| Compound | Symmetry | System | Method | Remark | Electron affinity [eV] |
|---|---|---|---|---|---|
| W2Mo3S2Se8 | Cm | sheet, 2 layers | HSE06+D3(BJ) | doubtful | 3.83 |